Simulation summary

- amorphous InGaZnO4, Ga atom (neighbours O at 1.88, 1.91, 1.95, 1.99 and 2.17 Å; nearest metal Zn at 3.07 Å; 4.42 Å from the defect) at an O vacancy (charge +1; the missing O was bonded to 3 In and 1 Ga; nearest metals In at 2.1 Å, In at 2.2 Å, In at 2.3 Å, Ga at 2.3 Å and Ga at 3.3 Å): r2SCAN meta-GGA (remark: a learned potential made the glass; it may ionize in a larger cell; this form is never the stable one in HSE06) l = 0 component of the spin population in the atom's PAW augmentation sphere 0.005 electrons, p-electron spin moment of the atom within its PAW sphere 0.004 electrons, d-projected spin population within the atomic PAW sphere 0.001 electrons
- amorphous In-Ga-Zn oxide (In:Ga:Zn = 1:3:6), O atom (neighbours Zn at 1.83 Å (which has 2 O), Zn at 1.92 Å (4 O), Zn at 2.00 Å (4 O), Zn at 2.48 Å (4 O); 4.19 Å from the defect) at an O vacancy holding one H (charge 0; as H on metal; the missing O was bonded to 2 Ga and 1 Zn; nearest metals Ga at 1.8 Å, Zn at 2.0 Å, Ga at 2.4 Å, Zn at 2.5 Å and Zn at 3.1 Å): LAK on r2SCAN geometries (remark: a learned potential made the glass; it may ionize in a larger cell; this form is never the stable one in HSE06) l = 0 component of the spin population in the atom's PAW augmentation sphere 0.006 electrons, p-electron spin moment of the atom within its PAW sphere 0.058 electrons